We ran LDA (VWN) on L21 TiFe2Ga and found that its average v_F is 1.800 10⁵ m/s, its degree of spin polarisation around E_F is -79.94 % and its maximum spin magnetic moment on a single atom is 0.609 Bohr magnetons.
We ran DFT (PBEsol) on AsAlNSb (P3m1) (on the lattice of InAlNSb) (remark: doubtful) and found that its average v_F is 7.273 10⁵ m/s.
When CdZr2Mo (#123) is calculated with AM05 (remark: doubtful), the average v_F is 3.508 10⁵ m/s.
When B2 IrAl (Pm-3m) is calculated with DFT (LDA) (remark: doubtful), the average v_F is 4.280 10⁵ m/s.
When RuIr3 (Pm-3m) is calculated with DFT (r2SCAN) (remark: doubtful), the average v_F is 6.786 10⁵ m/s.
We ran DFT (r2SCAN) on RuIr (P-3m1) (-2% biaxial strain in the (0001) plane) and found that its average v_F is 5.513 10⁵ m/s, its energy relative to the unstrained structure is 26.11 meV/atom and its average in-plane stress (tensile positive) is -15.80 GPa.
We ran DFT (LDA) on vanadium ditelluride (VTe2) (#160) (pressurized to 1 GPa) and found that its average v_F is 2.121 10⁵ m/s.
When CuInSb (#107) is calculated with LDA+SOC (remark: doubtful), the average v_F is 8.547 10⁵ m/s.
When WCo2Ni (#123) is calculated with DFT (r2SCAN), the average v_F is 2.479 10⁵ m/s.
We ran DFT (PBEsol) on AgInSe2 (P3m1) and found that its average v_F is 2.900 10⁵ m/s.
We ran hybrid DFT (HSE06) on TiZnPb2 (#123) (remark: doubtful) and found that its average v_F is 5.575 10⁵ m/s.
We ran rev-vdW-DF2 on CdTeSe2 (#12) (remark: doubtful) and found that its average v_F is 4.161 10⁵ m/s.
We ran hybrid DFT (HSE06) on AgInSeTe (#160) (remark: doubtful) and found that its average v_F is 4.012 10⁵ m/s.
When VAu (#221) is calculated with DFT (r2SCAN), the average v_F is 4.629 10⁵ m/s, the degree of spin polarisation around E_F is 37.79 %, the shear modulus (VRH average) is 51.21 GPa, the aggregate Young's modulus Y (VRH) is 137.7 GPa, the maximum spin magnetic moment on a single atom is 2.281 Bohr magnetons and the Poisson's ratio ν_H in the Hill approximation is 0.344.
When Au2AgSb (P4/mmm) is calculated with optB88-vdW, the average v_F is 9.488 10⁵ m/s, the single-crystal elastic constant C11 is 107.0 GPa, the single-crystal elastic constant C12 is 123.7 GPa, the single-crystal elastic constant C13 is 38.78 GPa, the single-crystal elastic constant C33 is 201.8 GPa and the single-crystal elastic constant C44 is -1.48 GPa.
We ran DFT (LDA) on L12 TiPt3 (Pm-3m) (+0.5% uniaxial strain along [001]) and found that its average v_F is 2.339 10⁵ m/s.
We ran LAK on tetragonal cesium superoxide (#139) (biaxially strained by +1.2% in the (001) plane) and found that its average v_F is 0.938 10⁵ m/s.
When WTa (#67) (constrained to the WMo lattice) is calculated with DFT (r2SCAN) (remark: doubtful), the average v_F is 6.238 10⁵ m/s.
We ran BLYP on V2WFe (#225) (remark: doubtful) and found that its average v_F is 2.330 10⁵ m/s.
When TiMnRh2 (#123) is calculated with DFT (PBEsol) (remark: not the ground state), the average v_F is 3.451 10⁵ m/s, the maximum spin magnetic moment on a single atom is 3.410 Bohr magnetons, the magneto-crystalline anisotropy energy per atom (positive values indicate an easy axis) is 0.009 meV/atom, the MCA energy density (+ easy axis, − easy plane) is 0.102 MJ/m³ and the orbital moment m_orb of the most strongly magnetic element is 0.022 Bohr magnetons.
We ran DFT (LDA) on ZrAu2Al (#225) (remark: doubtful) and found that its average v_F is 6.689 10⁵ m/s.
We ran DFT (r2SCAN) on CaAl2Sb (P4/mmm) (remark: doubtful) and found that its average v_F is 7.606 10⁵ m/s.
We ran r2SCAN+rVV10+SOC on Ni3Ga (#139) (-0.75% [110] uniaxial strain) and found that its average v_F is 1.803 10⁵ m/s.
When LiTmS2 (#166) is calculated with LDA+U, the average v_F is 1.256 10⁵ m/s.